At the r2SCAN with HSE06 band edges level, the CoSi/Cd2SeTe(110) contact (remark: this method failed a lab check: a barrier's change between two contacts on one III–V crystal; this method failed a lab check: a barrier's change between two nitrides or other such compounds on Si or Ge) shows a Schottky barrier Φn of -0.297 eV and a Schottky barrier Φp of 1.39 eV.
At the r2SCAN+rVV10 level, Pnma CaTiO3(010) on Fm-3m MgS(100) shows a work of separation of 1.53 J m-2, a minimum interfacial distance of 2.20 Å and an interface dipole potential of -2.75 eV.
According to r2SCAN+rVV10, the ZrTe3(001)/AlSb(100) interface has a minimum interfacial distance of 2.70 Å and an interface dipole potential of -0.136 eV.
At the r2SCAN+rVV10 with HSE06 band edges level, P63/mcm Hf5Si3(10-10) on Fm-3m NaCl(110) (remark: this method failed a lab check: a barrier's change between two metals on one substrate) shows a Schottky barrier Φn of 1.27 eV and a Schottky barrier Φp of 5.42 eV.
According to r2SCAN+rVV10, P63/mmc InSe(0001) on P-3m1 La2O2S(0001) has a work of separation of 0.411 J m-2, a minimum interfacial distance of 3.38 Å and an interface dipole potential of -0.0839 eV.
At the HSE06 + spin-orbit coupling level, In0.75Ga0.25As0.8125Sb0.1875/AlAs0.125Sb0.875 on InAs(001) shows a band offset CBM(AlAs0.125Sb0.875) − CBM(In0.75Ga0.25As0.8125Sb0.1875) of 1.27 eV, a band offset VBM(In0.75Ga0.25As0.8125Sb0.1875) − VBM(AlAs0.125Sb0.875) of 0.0648 eV, a computed band gap of In0.75Ga0.25As0.8125Sb0.1875 of 0.164 eV and a computed band gap of AlAs0.125Sb0.875 of 1.50 eV.
At the r2SCAN+rVV10 level, trigonal InGaTeO6 [P321] shows a calculated density of 6.69 g/cm³, a ΔE vs. competing phases of -1 meV/atom and a cohesive energy Ec of 4.51 eV atom⁻¹.
According to r2SCAN+rVV10, the Os(0001)/HfMo2(111) interface has a work of separation of 5.69 J m-2, a minimum interfacial distance of 2.73 Å and a contact potential across the interface of 0.754 eV.
According to r2SCAN+rVV10 with HSE06 band edges, Sr3V2O8(0001) with a NaCl(100) overlayer has a band offset VBM(NaCl) − VBM(Sr3V2O8) of -0.499 eV and a band offset CBM(NaCl) − CBM(Sr3V2O8) of 0.954 eV.
At the r2SCAN+rVV10 level, the NiSi2(111)/cubic ZnS(111)A interface, coincidence cell 2 (remark: this method failed a lab check: work of separation) shows a work of separation of 1.13 J m-2.
According to r2SCAN+rVV10, Fm-3m MgSe(100) on C2/m Ga2O3(100) has a work of separation of 0.422 J m-2, a minimum interfacial distance of 2.20 Å and an interface dipole potential of 0.0583 eV.
According to r2SCAN+rVV10, the ZnSe(110)/CuGaSe2(101) interface, coincidence cell 2 has a work of separation of 0.331 J m-2, a minimum interfacial distance of 2.32 Å and an interface dipole potential of 0.0383 eV.
According to r2SCAN, the CoSi/BeTe(001) contact has an interface energy of 2.04 J m-2.
According to r2SCAN+rVV10 with HSE06 band edges, the 1L PtSe2/Cu3Au(111) interface (remark: this method failed a lab check: a barrier's change between two contacts, against spectra) has a Schottky barrier Φn of 0.837 eV and a Schottky barrier Φp of 0.904 eV.
According to r2SCAN+rVV10, the hexagonal GaN(11-20)/AlAs(110) interface has a work of separation of 1.27 J m-2, a minimum interfacial distance of 1.85 Å and an interface dipole potential of -0.223 eV.
According to r2SCAN+rVV10 with HSE06 band edges, F-43m AlAs(110) on F-43m BN(110) has a band offset VBM(AlAs) − VBM(BN) of 1.85 eV and a band offset CBM(AlAs) − CBM(BN) of -1.96 eV.
According to r2SCAN+rVV10 with HSE06 band edges, Ca2SnO4(010) with a Nd2O3(0001) overlayer (remark: 4f levels left out) has a band offset VBM(Nd2O3) − VBM(Ca2SnO4) of 0.315 eV and a band offset CBM(Nd2O3) − CBM(Ca2SnO4) of 1.11 eV.
According to r2SCAN, tetragonal Ni4RhBe4Si [P4/m] has a calculated density of 6.99 g/cm³, a ΔE vs. competing phases of 27 meV/atom, a cohesive energy Ec of 4.91 eV atom⁻¹ and a density of states at the Fermi energy of 0.36 per eV per atom.
At the r2SCAN+rVV10 with HSE06 band edges level, GaS(0001) with a Na2Se(111) overlayer shows a band offset VBM(Na2Se) − VBM(GaS) of 1.44 eV and a band offset CBM(Na2Se) − CBM(GaS) of 2.11 eV.
At the a dielectric-dependent hybrid + spin-orbit coupling level, a Sr0.5Pb0.5Hf0.5Ti0.5O3/KTaO3 heterostructure, strained to Sr0.5Pb0.5Hf0.5Ti0.5O3 (001) (remark: this method failed a lab check: barrier for electrons) shows a band offset CBM(KTaO3) − CBM(Sr0.5Pb0.5Hf0.5Ti0.5O3) of -0.675 eV.
According to r2SCAN+rVV10, the Ir(110)/Zr5Si3(10-10) interface, coincidence cell 3 has a work of separation of 6.14 J m-2, a minimum interfacial distance of 2.33 Å and a contact potential across the interface of 1.21 eV.
At the r2SCAN+rVV10 level, the Rb2O(100)/GeAsSe(001) interface shows a work of separation of 0.392 J m-2, a minimum interfacial distance of 3.48 Å and an interface dipole potential of -2.70 eV.
According to r2SCAN+rVV10, the TiN(100)/ZrPtGe(001) interface has a work of separation of 1.75 J m-2, a minimum interfacial distance of 2.14 Å and a contact potential across the interface of -1.66 eV.
At the HSE06 + spin-orbit coupling level, an In0.125Ga0.875N/In0.375Ga0.625N heterostructure, strained to In0.125Ga0.875N (10−10) (remark: this method failed a lab check: barrier for holes) shows a band offset VBM(In0.125Ga0.875N) − VBM(In0.375Ga0.625N) of -0.221 eV.
At the r2SCAN+rVV10 with HSE06 band edges level, Cmc21 Si2N2O(110) on Pna21 MgSiN2(010) shows a band offset VBM(Si2N2O) − VBM(MgSiN2) of -1.27 eV and a band offset CBM(Si2N2O) − CBM(MgSiN2) of -0.203 eV.
In experiments on the interface of SrF2 with InP, the valence band offset is 6.4 eV (in size, (001) face, photoemission) and the conduction band offset is 3.46 eV (in size, (001) face, photoemission). At the r2SCAN+rVV10 with HSE06 band edges level, InP(111)B with a SrF2(111) overlayer, coincidence cell 2 shows a band offset VBM(SrF2) − VBM(InP) of -5.24 eV and a band offset CBM(SrF2) − CBM(InP) of 2.44 eV.
At the HSE06 + spin-orbit coupling level, a MgS/ZnS0.25Se0.75 heterostructure, strained to GaAs (001) shows a band offset CBM(ZnS0.25Se0.75) − CBM(MgS) of -0.556 eV, a band offset VBM(MgS) − VBM(ZnS0.25Se0.75) of -1.55 eV, a computed band gap of MgS of 4.53 eV and a computed band gap of ZnS0.25Se0.75 of 2.42 eV.
At the r2SCAN+rVV10 with HSE06 band edges level, hexagonal GaN(11-20) with a MnTiO3(01-12) overlayer shows a band offset VBM(MnTiO3) − VBM(GaN) of 0.146 eV and a band offset CBM(MnTiO3) − CBM(GaN) of 0.302 eV.
At the r2SCAN+rVV10 level, R3m BaTiO3(11-20) on Pm-3m SrTiO3(110) shows a work of separation of 2.99 J m-2, a minimum interfacial distance of 2.00 Å and an interface dipole potential of -0.139 eV.
As measured, the interface of AlN with Ga2O3 (β) has a valence band offset of 0.55 eV (AlN's edge is the higher, Ga2O3 deposited by PLD, XPS Kraut method) and a conduction band offset of 1.75 eV (in size, Ga2O3 deposited by PLD, XPS Kraut method). According to r2SCAN+rVV10 with HSE06 band edges, rhombohedral Ga2O3(01-12) with an AlN(11-20) overlayer has a band offset VBM(AlN) − VBM(Ga2O3) of 0.784 eV and a band offset CBM(AlN) − CBM(Ga2O3) of 1.79 eV.
According to r2SCAN+rVV10 with HSE06 band edges, Im-3m Mo(110) on Fm-3m CaF2(111), fit 3 (remark: this method failed a lab check: a barrier's change between two metals on one substrate) has a Schottky barrier Φn of 3.12 eV and a Schottky barrier Φp of 6.38 eV.
According to r2SCAN+rVV10 with HSE06 band edges, SiO2(001) (I-42d) with a CaO(100) overlayer has a band offset VBM(CaO) − VBM(SiO2) of 1.27 eV and a band offset CBM(CaO) − CBM(SiO2) of -1.25 eV.